DFT results

* a-ScO (atomic ratio Sc:O = 40:60), substitutional H on the O site, site-averaged: HSE (remark: this method failed its lab check; a learned potential made the glass) effective correlation energy U for charge state 0 0.02 eV